[DFT (r2SCAN)] non-crystalline In-Zn oxide of metal composition In:Zn = 1:1, O atom (neighbours Zn at 1.96 Å (which has 4 O), Zn at 2.08 Å (4 O), In at 2.19 Å (6 O), In at 2.30 Å (4 O); 3.78 Å from the defect) at an O vacancy (charge +1; the missing O was bonded to 1 In and 2 Zn; nearest metals Zn at 1.8 Å, In at 2.0 Å, Zn at 2.3 Å, Zn at 3.4 Å and Zn at 3.5 Å) (remark: not checked against measurements; a learned potential made the glass; this form is never the stable one in HSE06): isotropic component of the ¹⁷O hyperfine tensor = -29.8 MHz, smallest-magnitude principal value of the ¹⁷O hyperfine tensor = -19.8 MHz, intermediate-magnitude principal component of the oxygen-17 hyperfine interaction = -20.1 MHz, largest-magnitude principal value of the ¹⁷O hyperfine tensor = -49.7 MHz
[transition-state theory on r²SCAN+rVV10] bare Ru(0001), reaction [C2H5O]* + HfI4 → I* + [C2H5O]HfI3 at a full inhibitor layer of ethanol (bound by EtOH → C2H5O* + ½ H2; 5.7 per nm²), 1.57 nm² cell, gas at 10 Pa (remark: not checked against measurements; a lower path may exist; from a constrained structure, not a true saddle; the separated products may be too high; the top may be a constrained point on the way into the layer; with estimated vibrations): log10 of the site-normalised net rate (s⁻¹) at 150 °C, parallel reactions not considered = -7.8, log10 of the site-normalised net rate (s⁻¹) at 250 °C, parallel reactions not considered = -6.6, log10 of the site-normalised net rate (s⁻¹) at 350 °C, parallel reactions not considered = -5.7
[PBEsol ΔSCF on r²SCAN+rVV10 geometries] OH-terminated m-HfO2(-111) (terminal OH: 2.3 nm⁻², bridging OH: 2.3 nm⁻²), Hf atom (in C2H6HfN; bonded to N, and to 4 O of the surface) of the adsorbed product of the step O-H* + (O)2Hf(NMe2)2* → (O)3Hf(NMe2)* + HNMe2 (earlier: Hf(NMe2)4 binds at O-H and loses NMe2 as HNMe2, then the grafted group loses NMe2 as HNMe2 to another O-H), coverage 0.76 per nm² (remark: its lab check passed, but had no case like this; its calibration, in a metal, may not carry over; the product may have lower forms; less sure for a transition metal in a compound): EB(Hf 4f7/2) (adsorbate-free surface E_vac = 0, calibrated to one experimental line) = 19.95 eV
[r²SCAN+rVV10] W-on-Se substitutional defect in unsupported monolayer 2H-WSe2 subjected to 2% equibiaxial compression (remark: the same atoms are lower as another defect; such values missed their lab check): (0/+) level relative to the valence band maximum = 0.62 eV, (0/+) level's depth below the conduction band minimum = 1.14 eV, ε(+1/0) vs. vacuum = -4.64 eV, (-/0) level relative to the valence band maximum = 1.58 eV, (-/0) level's depth below the conduction band minimum = 0.18 eV, ε(0/-1) vs. vacuum = -3.68 eV
[transition-state theory on r²SCAN+rVV10] amorphous hydrogenated silicon carbonitride (a-SiCN:H) containing 39 at.% hydrogen (Si36N22C28H54 model), reaction Si-N + HF → Si-F + H-N of one molecule with one Si-N bond, at one 1.76 Å bond picked for a low transition state, with the attacked Si bonded to 1 H, 1 N and 2 C, and the leaving N to 3 Si at angles of 106° and 117° to the bond (remark: not checked against measurements; the glass is a bond-switching model; may be several orders of magnitude too high; the highest of 2 saddles; rough, as the saddle's unstable mode wasn't resolved; no tunnelling or back reaction): decadic logarithm of the rate coefficient in s⁻¹ for a molecule in the site neighbouring the bond at 25 °C = 7.2, log10(r/s⁻¹) for the per-bond rate r at 25 °C and an equilibrium gas pressure of 1 bar = 7.2
[r²SCAN-D4/SMD//B3LYP-D4] aqueous cleavage of the Ge-Ge bond of Ge(GeH3)(OH)2-GeH3 (a cluster model of germanium) by F⁻ with NH4⁺, 3 further explicit waters, etchant at 1 mol/L, its parts already together, associative path (remark: this method missed its lab check): free energy of the pre-reaction complex with respect to the isolated reactants at 25 °C = 12.8 kJ mol⁻¹, Gibbs free energy of the first transition state (Ge-F bond formation) relative to the separated reactants at 25 °C = 44.5 kJ mol⁻¹, ΔG of the first intermediate (adduct) vs. separated reactants at 25 °C = 33.8 kJ mol⁻¹, Gibbs free energy of TS2 (Ge–Ge bond cleavage) relative to the separated reactants at 25 °C = 104.4 kJ mol⁻¹, ΔG of the second intermediate vs. separated reactants (bond broken, new group bound to the center, 25 °C) = 95.5 kJ mol⁻¹, ΔG(separated reactants → H-transfer TS3) at 25 °C = 99.1 kJ mol⁻¹
[ωB97M-V/SMD//B3LYP-D4] aqueous cleavage of the Si-O bond of Si(OH)3-OB(OH)3⁻ (a cluster model of borosilicate glass) by water, 3 further explicit waters, in pure water, associative path (remark: this method missed its lab check): gas-phase ΔEel part of the activation Gibbs energy at 25 °C = 99.3 kJ mol⁻¹, implicit solvation contribution to the free energy barrier at 25 °C = -2.0 kJ mol⁻¹, ΔZPE term of the free-energy barrier ΔG‡ at 25 °C = -3.0 kJ mol⁻¹, thermal contribution to the activation enthalpy (excluding zero-point energy) at 25 °C = -9.2 kJ mol⁻¹, entropic contribution (−TΔS‡) to the Gibbs free energy of activation at 25 °C = 20.5 kJ mol⁻¹
[DFT (r2SCAN)] amorphous Ga-Zn oxide (Ga:Zn = 1:1), Zn atom (bonded to 4 O; 3.66 Å from the defect) at an O vacancy (charge +2; the missing O was bonded to 2 Ga and 1 Zn; nearest metals Zn at 2.7 Å, Ga at 2.7 Å, Ga at 3.1 Å, Zn at 3.7 Å and Ga at 3.8 Å) (remark: not checked against measurements; a learned potential made the glass; without the cell's charged background, about 0.2 eV higher per unit of positive charge; with the core hole its sign may differ): initial-state Zn 1s binding energy relative to the average for zinc in the defect-free film = 0.12 eV, change in the atom's initial-state Zn 1s binding energy on introducing the defect = -0.06 eV
[r²SCAN+rVV10] surface-fluorinated β-Ga2O3(010), 11.6 F nm⁻², reaction Ga* + F* + C2H6(g) → Ga(C2H5)* + HF(g) at a top Ga atom (originally bonded to 3 F and 2 O), 1.37 nm² cell (remark: not checked against measurements; the surface is metastable, as it has a lower form): ligand uptake energy (negative = exothermic) = 1.04 eV
[PBE0-D3(BJ)//ωB97X-D3(BJ)] the gas-phase ion-pair formation e⁻ + HfCl(NMe2)2 → HfCl(NMe2)⁺ + NMe2⁻ + e⁻ (remark: not checked against measurements): thermochemical onset at 0 K = 9.91 eV
[DFT (r2SCAN)] Ir (Fm-3m), La on Ir's site at the coherent twin boundary on (111) (remark: this method missed its lab check; the reference site may not be converged): change in fault energy per 1% of sites, estimated for a dilute random solid solution = -9.8 mJ/m²
[DFT (r2SCAN)] one Rh interstitial in hydrogenated amorphous silicon carbide, a-SiC:H, at 42% H, charge +1, Fermi level at mid-gap, mean over cells' lowest sites (remark: not checked against measurements; the glass is a bond-switching model): heat of solution relative to bulk Rh = 1.27 eV, formation energy with μ_Rh set to the energy of an isolated Rh atom = -4.13 eV
[rev-vdW-DF2 on r²SCAN+rVV10 geometries] one Mg adatom on free-standing graphene with a H-saturated four-atom hole (one C and its three neighbours removed), one H per each of 6 edge atoms (remark: not checked against measurements; assumes that the spin changes freely): Eb for penetration through the sheet, from the landing site = 0.91 eV
[optB88-vdW//rev-vdW-DF2] Cl-transfer step from adsorbed BCl2 to the Cu(111) surface, BCl2* → BCl* + Cl* (remark: the same calculation in rev-vdW-DF2 missed its lab check): energy barrier for the surface reaction from the adsorbed initial state = 0.26 eV
[r²SCAN+rVV10] one Cu atom on free-standing graphene with a divacancy whose 4 rim atoms are replaced by N and O in turn (remark: not checked against measurements; leaving the opening costs more): Eb for penetration through the sheet, from the landing site = 0.04 eV
[r²SCAN with semicore states] low-density a-InGaZnO4 (ρ = 5.53 g/cm³), O atom (bonded to 3 In and 1 Zn at 2.04 to 2.28 Å), defect-free, quenched sample 4 (remark: such values missed their lab check; a learned potential made the glass): ¹⁷O C_Q = 3.49 MHz